Simulation summary

r2SCAN+rVV10 gives HfMo2Se6 in C2/m, #12 an E_form of -0.87 eV per atom. DFT-PBEsol predicts that V2ZrC in Cmcm, #63 (+2.4% biaxial strain in the (010) plane) has an average DOS within approximately ±0.2 eV of the Fermi level of 0.786 states/eV per atom, an E(ε) − E(0) of 18.18 meV per atom and a mean in-plane normal stress in the tension-positive convention of 9.502 GPa.